Simulation summary

crystal & space group & method & refractive index n at 589 nm with electron-hole interaction \\
\hline
cubic MnCdAl$_{4}$O$_{8}$ & F$\bar{4}$3m & HSE06+BSE & 1.809 \\
rhombohedral ordered SrSi$_{0.5}$Ge$_{0.5}$H$_{6}$ & R$\bar{3}$m & HSE06+BSE & 2.361 \\